Crystal, System, Functional, Remark, Initial-state chemical shift of the O 1s binding energy from its mean in the defect-free film [eV], Initial-state oxygen 1s core-electron binding energy minus that of the same atom without the defect [eV]
a-InGaZnO4 (cooling rate 3 K/ps), "O atom (bonded to 2 Ga and 2 Zn; 3.43 Å from the defect) at interstitial H (charge -1; as a hydroxyl; nearest metals Ga at 2.4 Å, Ga at 2.5 Å, Zn at 2.5 Å, Ga at 2.6 Å and In at 2.7 Å)", r²SCAN, "not checked against measurements; a learned potential made the glass; metals trap two of the electrons, and in HSE06 such forms are almost never as stable as charge +1; includes a lasting rearrangement of the glass; without the cell's charged background, about 0.2 eV higher per unit of positive charge; with the core hole its sign may differ", 0.04, -0.11